Simulation summary

A Ga atom (bonded to 5 O; to 4 O without the defect; 2.45 Å from the defect) at interstitial H (charge +1; as a hydroxyl; nearest metals Ga at 2.4 Å, Ga at 2.6 Å, In at 2.8 Å, In at 3.1 Å and Zn at 3.3 Å) in InGaZnO4 in a low-density amorphous state at 5.24 g/cm³ was studied in LAK on r2SCAN geometries (remark: such values missed their lab check; a learned potential made the glass; includes a lasting rearrangement of the glass; the sign means little, as η is near 1), where its C_Q (e²qQ/h) of ⁷¹Ga equals 15.6 MHz.

Within r²SCAN, a Ga atom (bonded to 5 O; 3.24 Å from the defect) at an O vacancy with one H 2.4 Å away (charge -1; as H on metal; the missing O was bonded to 4 Ga; the metals nearest to the vacant site are Ga at 1.2 Å, Ga at 1.5 Å, Ga at 3.2 Å, Ga at 3.4 Å and Ga at 3.4 Å) in amorphous Ga2O3 (remark: such values missed their lab check; a learned potential made the glass; metals trap two of the electrons) is found to have a C_Q (e²qQ/h) of ⁷¹Ga of 18.8 MHz and a ηQ of 0.19.